Calculated properties

Formula  Space group  Case  Theory  Remark  Result  experiment
SnTiS4  P3m1, trigonal  -  PBE+D3(BJ)  doubtful  hole mass (harmonic mean over directions) 0.748 m_e  -
Ge3Si3N8  Imm2  -1% biaxial strain in the (001) plane  GLLB-SC  doubtful  hole mass (harmonic mean over directions) 1.054 m_e  -
Al2In2ScN5  R3m, rhombohedral  -  PBE  -  hole mass (harmonic mean over directions) 0.621 m_e  -
ordered InSe0.75S0.25  P3m1, trigonal  -  r2SCAN+D3(BJ)  -  hole mass (harmonic mean over directions) 0.255 m_e  -
ordered Mg0.6Cd0.4O  I4/mmm, tetragonal  +1.2% biaxial strain parallel to (100)  LAK  doubtful  hole mass (harmonic mean over directions) 0.716 m_e  -
ScGa3Al4N8  Cm  -  PBEsol  doubtful  hole mass (harmonic mean over directions) 1.354 m_e  -
HfAl2MgO6  Imm2, orthorhombic  -  PBEsol  -  hole mass (harmonic mean over directions) 1.259 m_e  -
CdSrF4  R-3m, rhombohedral  -  PBE  doubtful  hole mass (harmonic mean over directions) 4.264 m_e  -
2H-SiC  P63mc  -1.5% uniaxial strain along [11-20]  GLLB-SC  -  hole mass (harmonic mean over directions) 0.819 m_e  unstrained SiC (α, hexagonal, P63mc): hole mass 1 m_e
ordered Sn0.125Si0.875C  P3m1, trigonal  -  revPBE+D3(BJ)  -  hole mass (harmonic mean over directions) 0.624 m_e  -
ZnMgSeTe  Pmm2, orthorhombic  +1.5% biaxial strain parallel to (001)  PBEsol  -  hole mass (harmonic mean over directions) 0.311 m_e; energy relative to the unstrained cell 1.863 meV/atom; mean in-plane stress, positive in tension 0.762 GPa  -
SnGe2N4  Imma, orthorhombic  +2% biaxial strain parallel to (001)  LDA  -  hole mass (harmonic mean over directions) 0.731 m_e  -
Ga3InSe3S  P3m1, trigonal  under an applied pressure of 1 GPa  PBE+D3  -  hole mass (harmonic mean over directions) 0.220 m_e  -
CdSrAsF  P4/nmm, tetragonal  -  LDA  -  hole mass (harmonic mean over directions) 0.303 m_e  -
ordered AlAs0.5Sb0.5  P-4m2, tetragonal  -  r2SCAN  -  hole mass (harmonic mean over directions) 0.222 m_e  -
SnZnO2  P4mm, tetragonal  -  LDA  -  hole mass (harmonic mean over directions) 1.658 m_e  -
ordered Ge0.5Si0.5S2  I-4, tetragonal  -  PBE  -  hole mass (harmonic mean over directions) 1.300 m_e; shear modulus (Hill average) 15.84 GPa; Young's modulus (Hill average) 38.23 GPa; elastic constant C11 42.59 GPa; elastic constant C12 -1.49 GPa  -
ordered Na0.75Li0.25S  P-3m1, trigonal  -  vdW-DF-cx  doubtful  hole mass (harmonic mean over directions) 1.215 m_e  -
Zn3TeO6  R3, rhombohedral  -  PBE  -  hole mass (harmonic mean over directions) 1.921 m_e  -
BaMgTe4  P21/c  -  LDA  -  hole mass (harmonic mean over directions) 0.423 m_e  -
B3 AlSb  -  -1.2% biaxial strain parallel to (111)  PBEsol  -  hole mass (harmonic mean over directions) 0.181 m_e; energy relative to the unstrained cell 3.181 meV/atom; mean in-plane stress, positive in tension -1.437 GPa  unstrained AlSb (F-43m): hole mass 0.4 m_e (mean value)
ordered In0.5Al0.5Sb  Cm, monoclinic  +1% uniaxial strain parallel to [001]  PBE  -  hole mass (harmonic mean over directions) 0.100 m_e  -
ordered Hf0.25Ti0.75O2  Cm, monoclinic  -1.2% biaxial strain parallel to (010)  GFN1-xTB (tight binding)  doubtful  hole mass (harmonic mean over directions) 3.037 m_e  -
CdCu2SiTe4  I-42m, tetragonal  -  PBE  doubtful: the gap is so narrow that the bands may be inverted  hole mass (harmonic mean over directions) 0.110 m_e  -
GeBiSbTe4  -  sheet  PBEsol  -  hole mass (harmonic mean over directions) 0.429 m_e  -
YLaZnO4  I4mm, tetragonal  -  PBE  -  hole mass (harmonic mean over directions) 0.712 m_e  -
NaAgCl2  P-3m1  -  rSCAN  doubtful  hole mass (harmonic mean over directions) 1.509 m_e  -
KLiNb2O6  C2  +0.8% biaxial strain in the (001) plane  rSCAN  doubtful  hole mass (harmonic mean over directions) 1.871 m_e  -
defect chalcopyrite Ga2HgSe4  -  +1% biaxial strain parallel to (001)  r2SCAN  -  hole mass (harmonic mean over directions) 0.301 m_e; energy relative to the unstrained cell 0.598 meV/atom; mean in-plane stress, positive in tension 0.412 GPa  -
YSc4GaN6  Cm  -  PBEsol  -  hole mass (harmonic mean over directions) 0.621 m_e  -
Ga3Se2S  Cm, monoclinic  -  LDA  -  hole mass (harmonic mean over directions) 0.234 m_e  -
cubic TiPbO3  -  -  r2SCAN  -  hole mass (harmonic mean over directions) 0.451 m_e  -